Computed values

PbTe2 (Pa-3); SG4; bulk elastic modulus 33 GPa
NaBaAs (P-62m); SevenNet-0 (machine-learned potential); bulk elastic modulus 26 GPa
Fe2CoPd (P-6m2); MACE-MPA-0 (machine-learned potential); bulk elastic modulus 154 GPa
LiHfIrGe (F-43m); DFT (PBEsol); bulk elastic modulus 169 GPa
Zr2Ta5 (I4/mmm); EAM (force field); bulk elastic modulus 163 GPa
ScMn2Ga4 (I4/mmm); HSE06 hybrid DFT (remark: doubtful); bulk elastic modulus 70 GPa
MgIn2SnN4 (I-42m); DFT (PBEsol); bulk elastic modulus 131 GPa
MgPd3Cu2 (P-3m1); PET-OMAD-S (machine-learned potential); bulk elastic modulus 144 GPa
Cd4ZnS5 (R3m); PET-MAD-S 1.6 (machine-learned potential); bulk elastic modulus 61 GPa
CaLaAlSn (Amm2), at the lattice parameters of CaLaGaSn; HSE06 hybrid DFT; bulk elastic modulus 54 GPa
Sr2CuPAs (Cmc21); r2SCAN meta-GGA; bulk elastic modulus 47 GPa
ordered Hf0.5Zr0.5Nb2MoC3 (Pm); PET-OMat-S (machine-learned potential); bulk elastic modulus 243 GPa